Simulation summary

crystal & space group & system & method & remark & result \\
\hline
trigonal AlGa2NAs2 & P-3m1, #164 & lattice parameters set to In2AlNAs2 values & WC & - & electronic DOS in a window of about ±0.2 eV centered on the Fermi energy 0.419 states/eV per atom \\
SnReS4 & C2/m & - & rVV10 & without LO-TO splitting & highest optical phonon frequency at Γ 336 cm^-1 \\
hexagonal GaCr3C2 & P63/mmc, #194 & -0.5% strain applied along the [11-20] axis & DFT (PBEsol) & - & net spin moment 0.23 μB/atom \\
monoclinic La3AsOS2 & C2/m, #12 & - & r²SCANh & - & theoretical smallest direct gap 1.018 eV \\
tetragonal In6AuCuPd8 & I4/mmm, #139 & uniaxial [100] strain of -1.5%, laterally clamped & DFT (PBEsol) & - & electronic DOS in a window of about ±0.4 eV centered on the Fermi energy 0.343 states/eV per atom; E_strain 2.748 meV per atom; uniaxial stress σ (positive in tension) -3.518 GPa \\
tetragonal Au6TaSb & P4/mmm, #123 & - & r2SCAN meta-GGA & without LO-TO splitting & highest optical phonon frequency at Γ 137 cm^-1 \\
rhombohedral AgLi3F6 & R3, #146 & - & DFT (PBEsol) & doubtful: a missing or small moment may come from starting with too little spin, or none & electronic DOS in a window of about ±0.2 eV centered on the Fermi energy 1.024 states/eV per atom \\
trigonal ordered Hf0.25Zr0.75P & P3m1, #156 & - & PET-OMat-S (machine-learned potential) & - & VRH shear modulus G 79.75 GPa; isotropic Young's modulus in the Voigt–Reuss–Hill (VRH) scheme 200.4 GPa; configurational energy (P-3m1 ordering taken as zero) -0.708 meV per atom; Poisson's ratio (Hill) 0.256; isotropic aggregate VP 6.145 km s⁻¹; transverse wave speed cT in a polycrystalline solid 3.517 km s⁻¹ \\